Formula; Symmetry; Case; Theory; Remark; Ionisation energy [eV]
BaScIrO6; P312; (11-20) surface, 5.3 Å film; HSE06 hybrid DFT; doubtful: this k-mesh is coarse for a metal; 7.16
Ca2Ti2SnO8; C2/m; (110)-oriented surface, film thickness 10.5 Å; HSE06 hybrid DFT; -; 7.15
NiBi2F8; -; atomically thin sheet; HSE06 hybrid DFT; -; 9.18
MgBiS2Br; -; (100)-oriented slab, approximately 13 Å thick, indexed in the unit cell of the ordered structure; HSE06 hybrid DFT; -; 5.65
InGa2Al2P5; Cm; (010)-oriented surface, film thickness 3.9 Å; HSE06 hybrid DFT; -; 6.23
K2MgH4; I4/mmm; (001)-oriented surface, film thickness 20.1 Å; PBEsol+D3; -; 3.57
Ag2SnSTe2; Cmc21; (100) surface, 13.2 Å film; HSE06 hybrid DFT; -; 5.42
SnSi4C2Ge3; Imm2; (100) surface, 3.5 Å film; GAM; -; 4.88
BeZnSn2As4; I-42m; (100)-oriented surface, film thickness 11.5 Å; HSE06 hybrid DFT; -; 4.59
CsRb4Br5; I4/mmm; (100)-oriented surface, film thickness 9.8 Å; r2SCAN+D3(BJ); -; 5.64
BaAl2Te4; P4/nbm; (101)-oriented surface, film thickness 7.8 Å; N12; -; 4.95
Mg2BN2Br; -; (010)-oriented slab, roughly 10 angstroms thick; r2SCAN meta-GGA; -; 5.37
InGa3N2Sb2; Cm; (010)-oriented surface, film thickness 9.5 Å; r2SCAN meta-GGA; -; 4.84
InSbTe2; R-3m; (10-10) surface, 7.7 Å film; HISS; -; 4.68
YSc2N3; Pmmn; (100) surface, 8.1 Å film; r2SCAN meta-GGA; -; 2.82
Na2CrF4; P21/c; (010) surface, 4.7 Å film; vdW-DF-C09; -; 3.17